Calculated properties

[rev-vdW-DF2] cyclo[CH2CH2CH2CH2CH2CH2CH2CH] adsorbed on Ir(100): d(C_ads–Ir_surf), shortest = 2.14 Å, d(H_ads–Ir_surf), shortest = 1.93 Å, longest C–C bond in the adsorbed species = 1.54 Å, carbon–hydrogen bond length in the adsorbate = 1.17 Å